crystal & symmetry & case & method & result \\
\hline
stannite Cu2HgSnSe4 & I-42m & [100], [001] shear strain component = +1.5% & r2SCAN & mean nearest-neighbor separation 2.471 Å; minimum distance from Sn to its nearest neighbors 2.585 Å; longest Sn–neighbour distance in the first coordination sphere 2.590 Å \\
Ru2PtNiSi4 & Pm & on the lattice of Ru2PtNiGe4 & PBE & mean nearest-neighbor separation 2.454 Å; average distance from the Si site to its first coordination shell 2.581 Å \\
monoclinic Pb2Ti4O9F2 & C2/m & [010], [100] shear strain component = +1.12% & PBEsol & mean nearest-neighbor separation 1.982 Å; minimum distance from F to its nearest neighbors 2.279 Å; longest F–neighbour distance in the first coordination sphere 2.565 Å \\
cubic ZnCNi3 & Pm-3m & keeping the MgCNi3 lattice & PBE & mean nearest-neighbor separation 2.068 Å; mean Zn-site bond distance (CN = 12) 2.701 Å \\
BiSbGa2Te6 & - & two-dimensional (2D) nanosheet, ε_biax = +3% in plane & PBE & mean nearest-neighbor separation 2.732 Å; thickness d from the bottommost to the topmost atom 8.576 Å; minimum distance from Bi to its nearest neighbors 3.001 Å; longest Bi–neighbour distance in the first coordination sphere 3.390 Å \\
hexagonal In2GaAlO6 & P-6m2 & (0001)-plane biaxial strain: -2.25%, cell clamped out of plane & PBE & mean nearest-neighbor separation 1.959 Å; minimum distance from Ga to its nearest neighbors 1.879 Å; longest Ga–neighbour distance in the first coordination sphere 1.987 Å \\
InBr & Cmcm & on the lattice of InI & r2SCAN & mean nearest-neighbor separation 2.933 Å; mean Br-site bond distance (CN = 5) 3.351 Å \\
Ta2W3VC6 & Cm & -3% biaxial strain in the (010) plane, other dimensions held & r2SCAN & mean nearest-neighbor separation 2.152 Å; minimum distance from V to its nearest neighbors 2.118 Å; longest V–neighbour distance in the first coordination sphere 2.173 Å \\
tetragonal NiAl (nickel monoaluminide) & P4/mmm & keeping the TiAl lattice & PBEsol & mean nearest-neighbor separation 2.797 Å; mean Ni-site bond distance (CN = 12) 2.815 Å \\
orthorhombic In2GaAlAs4 & Pmm2 & keeping the In2GaAlSb4 lattice & PBE & mean nearest-neighbor separation 2.743 Å; mean As-site bond distance (CN = 4) 2.786 Å \\
cubic TiPd3 & Pm-3m & keeping the TiRh3 lattice & PBEsol & mean nearest-neighbor separation 2.686 Å; mean Pd-site bond distance (CN = 12) 2.686 Å \\
monoclinic HfPtS2Se2 & Pm & [010], [100] shear strain component = +4.5% & PBE+D3(BJ) & mean nearest-neighbor separation 2.477 Å; minimum distance from Se to its nearest neighbors 2.527 Å; longest Se–neighbour distance in the first coordination sphere 2.725 Å \\
trigonal Sn3S2Se & P-3m1 & +1% axial strain along [11-20] at fixed cross-section & PBEsol & mean nearest-neighbor separation 2.893 Å; minimum distance from S to its nearest neighbors 2.879 Å; longest S–neighbour distance in the first coordination sphere 2.896 Å \\
orthorhombic SnO2 (tin(IV) oxide) & Pbca & keeping the TiO2 lattice & PBEsol & mean nearest-neighbor separation 1.996 Å; mean Sn-site bond distance (CN = 6) 2.089 Å \\
orthorhombic TaNbAsP & Imm2 & [001], [010] shear strain component = +4.5% & PBEsol & mean nearest-neighbor separation 2.532 Å; minimum distance from Nb to its nearest neighbors 2.514 Å; longest Nb–neighbour distance in the first coordination sphere 2.597 Å \\
rhombohedral Sn2Si3 & R3m & keeping the Ge2Si3 lattice & PBE & mean nearest-neighbor separation 2.388 Å; mean Sn-site bond distance (CN = 4) 2.441 Å \\